1. Al3Ga3S6TeSe2 [Cm, No. 8]: optB86b-vdW (remark: doubtful: it includes the strain energy of another functional's geometry) excess enthalpy over a mechanical mixture of Cm AlGaS2Se and Cm AlGaS2Te 1.715 meV per atom